First-principles data

tetragonal TeI2 (P42/mnm, #136), 1 GPa by HSE06@PBE -> calculated minimum direct energy gap 1.254 eV
RuWCrN3 (P3m1) by GGA-PBEsol -> volume per atom 9.4 Å^3/atom
MgZnO2 (P3m1), -1.5% biaxial strain in the (0001) plane by rSCAN -> volume per atom 11.6 Å^3/atom
orthorhombic RuCoIrPtSi8 (Pmm2, #25) by RPBE -> calculated bandgap 0.00 eV